Within r2SCAN, a tetragonal AuHgPd2(111) slab in P4/mmm is found to have a work function of 4.92 eV.
Within r2SCAN, orthorhombic Bi2O5Zn in Pbca is found to have a bulk modulus of 107 GPa.
Within r2SCAN, Zr2Ag2Al in P4/mbm is found to have a bulk modulus of 117 GPa.
Within r2SCAN, hexagonal PdPrSb in P63/mmc is found to have a density of 8.22 g/cm³, an energy above competing phases of 16 meV/atom and a states at Fermi level of 0.33 per eV per atom.